amorphous Ga-Zn oxide (Ga:Zn = 1:5), Ga atom (with a share of the trapped electrons; neighbours O at 1.88, 1.90 and 1.91 Å; nearest metal Ga at 2.55 Å; 1.47 Å from the defect) at an O vacancy (charge 0; the missing O was bonded to 2 Ga and 1 Zn; nearest metals Ga at 1.5 Å, Ga at 1.5 Å, Zn at 2.1 Å, Zn at 3.0 Å and Zn at 3.4 Å) | HSE06 on r2SCAN geometries (remark: such values missed their lab check; a learned potential made the glass) | quadrupole coupling C_Q of ⁷¹Ga: -14.3 MHz | field-gradient asymmetry η: 0.79
a-GaZnO (Ga:Zn = 2:1), Ga atom (bonded to 4 O; 3.73 Å from the defect) at interstitial H (charge -1; as H on metal; nearest metals Ga at 1.5 Å, Ga at 2.6 Å, Ga at 2.8 Å, Ga at 3.1 Å and Zn at 3.1 Å) | LAK on r2SCAN geometries (remark: such values missed their lab check; a learned potential made the glass; usually not the lowest form at this charge; includes a lasting rearrangement of the glass) | quadrupole coupling C_Q of ⁷¹Ga: 16.0 MHz
amorphous Ga-Zn oxide (Ga:Zn = 1:1), Ga atom (neighbours O at 1.80, 1.87 and 1.94 Å; H at 1.61 Å; nearest metal Ga at 3.19 Å; 1.61 Å from the defect) at an O vacancy holding two H (charge +2; as one H on metal and a hydroxyl; the missing O was bonded to 2 Ga and 1 Zn; nearest metals Ga at 1.8 Å, Zn at 2.2 Å, Ga at 2.9 Å, Zn at 3.1 Å and Ga at 3.2 Å) | HSE06 on r2SCAN geometries (remark: such values missed their lab check; a learned potential made the glass) | quadrupole coupling C_Q of ⁷¹Ga: 16.1 MHz | field-gradient asymmetry η: 0.81
a-InGaZnO (In:Ga:Zn = 2:3:1), Ga atom (bonded to 5 O at 1.88 to 2.04 Å), no defects, quench #5 | r2SCAN with semicore states (remark: such values missed their lab check; a learned potential made the glass) | quadrupole coupling C_Q of ⁷¹Ga: 25.7 MHz
a-InGaZnO (In:Ga:Zn = 3:2:1), Ga atom (bonded to 4 O; 3.48 Å from the defect) at an O vacancy holding one H (charge -1; as H on metal; the missing O was bonded to 1 In, 2 Ga and 1 Zn; nearest metals Ga at 1.8 Å, In at 1.9 Å, Ga at 2.3 Å, Zn at 2.3 Å and Ga at 3.5 Å) | HSE06 on r2SCAN geometries (remark: such values missed their lab check; a learned potential made the glass; metals trap two of the electrons, and in HSE06 such forms are almost never as stable as charge +1) | quadrupole coupling C_Q of ⁷¹Ga: -12.1 MHz
amorphous Ga-Zn oxide (Ga:Zn = 5:1), Ga atom (neighbours O at 1.80, 1.82 and 1.83 Å; H at 1.58 Å; nearest metal Ga at 3.06 Å; 1.58 Å from the defect) at an O vacancy with one H 4.0 Å away (charge +1; as H on metal; the missing O was bonded to 3 Ga; the metals nearest to the vacant site are Ga at 1.7 Å, Ga at 2.1 Å, Ga at 2.4 Å, Ga at 3.0 Å and Ga at 3.4 Å) | HSE06 on r2SCAN geometries (remark: such values missed their lab check; a learned potential made the glass; includes a lasting rearrangement of the glass) | quadrupole coupling C_Q of ⁷¹Ga: 12.1 MHz | field-gradient asymmetry η: 0.49
a-InGaZnO (In:Ga:Zn = 1:3:2), Ga atom (bonded to 5 O; to 4 O without the defect; 2.38 Å from the defect) at interstitial H (charge -1; as a hydroxyl; nearest metals Ga at 2.4 Å, Ga at 2.7 Å, Ga at 2.7 Å, In at 2.7 Å and In at 2.8 Å) | DFT-r2SCAN (remark: such values missed their lab check; a learned potential made the glass; metals trap two of the electrons, and in HSE06 such forms are almost never as stable as charge +1) | quadrupole coupling C_Q of ⁷¹Ga: -11.9 MHz | field-gradient asymmetry η: 0.81
amorphous InGaZnO4 generated with a cooling rate of 3 K/ps, Ga atom (with a share of the trapped electrons; neighbours O at 1.83 and 1.90 Å; H at 1.65 Å; nearest metal In at 2.86 Å; 1.37 Å from the defect) at an O vacancy with one H 2.3 Å away (charge -1; as H on metal; the missing O was bonded to 2 In and 1 Ga; the metals nearest to the vacant site are Ga at 1.4 Å, In at 1.8 Å, In at 2.2 Å, Ga at 3.3 Å and Zn at 3.5 Å) | HSE06 on r2SCAN geometries (remark: such values missed their lab check; a learned potential made the glass; metals trap two of the electrons, and in HSE06 such forms are almost never as stable as charge +1) | quadrupole coupling C_Q of ⁷¹Ga: 11.9 MHz | field-gradient asymmetry η: 0.42